When orthorhombic PtZrMg (space group Pnma) is calculated with r2SCAN meta-GGA, the enthalpy of formation is -0.8 eV per atom.
When cubic Ta3BiK4O12 (space group Im-3m) is calculated with r2SCAN meta-GGA, the enthalpy of formation is -2.5 eV per atom.
We ran r2SCAN+rVV10 on monoclinic YPbRbO3 (space group P21/m) and found that its enthalpy of formation is -2.4 eV per atom.
We ran r2SCAN+rVV10 on tetragonal La4GeAs2 (space group I-42d) and found that its enthalpy of formation is -1.4 eV per atom.